DFT results

r2SCAN gives (21-31) twin in hcp Ru doped with Zr at the boundary (replacing Ru at the most compressed boundary site, coverage of one solute atom per 0.93 nm²) (remark: this method missed its lab check) an E_seg vs. substitutional solute in bulk Ru (E_seg < 0: segregation favored) of 0.23 eV.